DFT-PBEsol predicts that the (100) surface of Ru2CuAl6 in C2/m (8.4 Å film) has a surface energy of 1.72 J m-2. DFT-PBEsol predicts that a neutral S monovacancy (site 2 of 2) in Cd$_{3}$S$_{2}$Se in P31m, no. 157 (36-atom simulation cell) has an average outward displacement of the defect's nearest neighbors of -0.243 Å and a max. displacement of host atoms of 0.627 Å.